Within DFT (PBEsol), a (111) slab of Ti₆Al₂C in Fm3̄m (4.7 Å slab) is found to have a mean distance to the nearest neighbour of 2.236 Å, a distance between the film's outermost nuclei of 2.381 Å and a shortest distance between two atoms of 2.051 Å.